LAK on r2SCAN geometries run on amorphous InGaZnO4 (cooled at 270 K/ps), O atom (neighbours Ga at 1.79 Å (which has 4 O), Zn at 1.91 Å (4 O), Zn at 1.92 Å (4 O); 2.41 Å from the defect) at interstitial H (charge 0; as H on metal; nearest metals Zn at 1.8 Å, Zn at 2.0 Å, In at 2.3 Å, Ga at 2.7 Å and Ga at 3.1 Å) (remark: a learned potential made the glass; this form is never the stable one in HSE06) finished: ¹⁷O Fermi contact term = -34.2 MHz, ¹⁷O hyperfine principal value (smallest in magnitude) = -19.4 MHz, ¹⁷O HFC tensor principal value of intermediate magnitude = -19.6 MHz, largest-magnitude principal value of the ¹⁷O hyperfine tensor = -63.6 MHz